DFT results

DFT (LDA) gives the titanium molybdenum carbide TiMoC in Pmn2$_1$, no. 31 a density of states within about 0.2 eV of the Fermi level of 0.403 states/eV per atom.
hybrid DFT (HSE06) gives iridium dioxide in P4$_2$/mnm, no. 136 (+2.25% shear, axes [100] and [001]) a density of states within about 0.2 eV of the Fermi level of 0.376 states/eV per atom, an energy relative to the unstrained cell of 2.108 meV/atom and a shear stress of 2.867 GPa.